Simulation summary

With HSE06 on r2SCAN geometries, we obtain for an O atom (bonded to 1 In, 2 Ga and 1 Zn at 1.98 to 2.16 Å) in amorphous InGaZnO4 cooled from the melt at 270 K/ps (defect-free, quenched sample 6) (remark: such values missed their lab check; a learned potential made the glass; the sign means little, as η is near 1) a C_Q(¹⁷O) of 4.06 MHz.